Simulation summary

Formula & Space group & Case & Method & Remark & Result \\
\hline
TiNb$_2$Mn$_3$(110) surface & P4/mmm & 6.4 Å thick & AM05 & - & D(E) averaged from about 0.2 eV below to about 0.2 eV above E$_F$ 1.060 states/eV per atom; spin polarization P close to the Fermi level -38.34 %; maximum atom-resolved spin moment 1.690 μ_B \\
TiTaMoCo(110) surface & F$\bar{4}$3m & 4.3 Å thick & r2SCAN & doubtful & D(E) averaged from about 0.2 eV below to about 0.2 eV above E$_F$ 0.811 states/eV per atom \\
MgLa$_2$Cu$_2$(101) surface & P4/mbm & 7.0 Å thick & optPBE-vdW & - & D(E) averaged from about 0.2 eV below to about 0.2 eV above E$_F$ 1.101 states/eV per atom \\
Sn$_5$Se$_5$S(100) surface & C2/m & 18.3 Å thick & HSE06 & - & D(E) averaged from about 0.2 eV below to about 0.2 eV above E$_F$ 0.295 states/eV per atom \\
HfAuN & - & slab model of the (010) surface, ~10 Å thick, indexed on the ordered crystal's axes, outermost Au replaced by Cu & HSE06 & doubtful & D(E) averaged from about 0.2 eV below to about 0.2 eV above E$_F$ 0.203 states/eV per atom \\
UOs$_2$(10$\bar{1}$0) surface & P6$_3$/mmc & 14.0 Å thick & r²SCAN+rVV10 & - & D(E) averaged from about 0.2 eV below to about 0.2 eV above E$_F$ 1.685 states/eV per atom \\
Ti$_3$Mo$_2$Pt(010) surface & Cmmm & 6.6 Å thick & MS-PBEl & - & D(E) averaged from about 0.2 eV below to about 0.2 eV above E$_F$ 1.118 states/eV per atom \\
Ag$_6$Cu(11$\bar{2}$0) surface & R$\bar{3}$m & 4.3 Å thick & r2SCAN & doubtful & D(E) averaged from about 0.2 eV below to about 0.2 eV above E$_F$ 0.369 states/eV per atom \\
Y5P4S & I4/m & (110) surface, 12.5 Å film & TASK & - & D(E) averaged from about 0.2 eV below to about 0.2 eV above E$_F$ 0.163 states/eV per atom \\
ScSe & P-6m2 & (11-20) surface, 16.3 Å film & r²SCAN+rVV10 & - & D(E) averaged from about 0.2 eV below to about 0.2 eV above E$_F$ 0.957 states/eV per atom \\
Sc4C2SbTe & P-6m2 & (11-20) surface, 3.4 Å film & r2SCAN & doubtful & D(E) averaged from about 0.2 eV below to about 0.2 eV above E$_F$ 0.082 states/eV per atom \\
BaMnP(100) surface & P4/nmm & 5.7 Å thick & PBEsol & - & D(E) averaged from about 0.2 eV below to about 0.2 eV above E$_F$ 0.940 states/eV per atom; spin polarization P close to the Fermi level -27.02 %; maximum atom-resolved spin moment 2.296 μ_B \\